Cr5Ge3 (I4/mcm), (110) face, terminated by 2 Ge, with Cr2Ge beneath and, on the other side, Cr2Ge-terminated, with 2 Cr beneath / r2SCAN / average surface energy: 1.23 J m⁻² / mean tensile surface stress averaged over in-plane directions: 2.1 N/m
monoclinic zirconium(IV) oxide, Ca_Zr-Sc_Zr associate / r2SCAN (remark: the host may rearrange around Ca_Zr–Sc_Zr(0); the host may rearrange around Ca_Zr–Sc_Zr(-1)) / acceptor ionization energy (0/-): 0.33 eV
Ag2HgI4 (silver mercuric iodide) (P-42m), Hg_i defect / r2SCAN+rVV10 with HSE06 band edges (remark: further charges may be stable) / transition level ε(2+/0) measured from the VBM: 0.96 eV / transition level ε(2+/0) measured down from the CBM: 1.06 eV
K4Ti3S14 (C2/c), (11-1) face, K-terminated, with S beneath / r2SCAN / average surface stress (fxx + fyy)/2 (positive in tension): 0.0 N/m
ordered Mg0.25Hg0.25Zn0.5S (I-42m), (001) face, terminated by a half-occupied layer of Zn, with 2 S beneath / r2SCAN / average surface stress (fxx + fyy)/2 (positive in tension): -0.4 N/m
CuAlGeS4 (I-4), Ga_Ge defect / r2SCAN with HSE06 band edges (remark: further charges may be stable) / acceptor ionization energy (0/-): 0.66 eV / transition level ε(0/-) measured down from the CBM: 2.31 eV
2H-WS2 (P63/mmc), interstitial S, in the growth that favours it most / r2SCAN+rVV10 with HSE06 band edges (remark: further charges may be stable) / midgap formation energy: 3.26 eV
KNiPO4·H2O (Pmn21), (110) surface, ending in H (out of KH) over O, H, O, K (out of KH) and Ni / r2SCAN+U / local magnetic moment of the topmost Ni atoms: 1.62 μ_B
VMnAs (P4/nmm), (001) surface, ending in Mn over As / r2SCAN / work function Φ: 3.35 eV
TiPdGe (P-62m), (10-10) surface, ending in Pd over Ge and, on the other side, ending in TiPdGe over Pd / r2SCAN / average surface energy: 1.79 J m⁻² / mean tensile surface stress averaged over in-plane directions: 2.6 N/m
LaScxRh1−xO3 (x = 0.5) (Pnma), random alloy / HSE06 / theoretical energy gap including spin-orbit interaction: 2.88 eV
CaRh3B2 (P6/mmm), (0001) surface, ending in half a plane of CaB2 over 3 Rh / r2SCAN / average surface stress (fxx + fyy)/2 (positive in tension): 0.4 N/m
Bi6TeO12 (R-3), N_O defect, Wyck. 18f, x/a = 0.04, y/b = 0.17, z/c = 0.88 / r2SCAN+rVV10 with HSE06 band edges / zero-phonon line energy E_ZPL for capture of an electron by the defect with charge 0: 2.33 eV / reorganization energy for electron capture by the q = 0 defect: 0.77 eV / mean energy of the phonons coupled to electron capture by a center of charge 0: 49 meV / lower bound to the Huang-Rhys S factor for electron capture at a centre in charge state 0: 15.7 / classical barrier for nonradiative electron capture in the 0 charge state: 0.80 eV / emission peak energy for radiative electron capture in charge state 0: 1.56 eV
KDyS2 (R-3m), Ba_K defect, optimal growth conditions for forming the defect / r2SCAN+rVV10 with HSE06 band edges / midgap formation energy: -0.99 eV
zinc-blende Si0.5Ge0.5, Sn_Ge-F_i associate, ordered mixed crystal / HSE06 (remark: shallow levels aren't counted) / highest stable q: 1 e / most negative thermodynamically stable charge state: -1 e
AlVO4 (aluminium orthovanadate) (P-1), Al_V defect, crystallographic site 2i, (x, y, z) = (0.2, 0.1, 0.84) / r2SCAN with HSE06 band edges (remark: further charges may be stable) / number of unpaired electrons in the +1 charge state: 1 / number of unpaired electrons in the -1 charge state: 1 / number of unpaired electrons in the -2 charge state: 0.00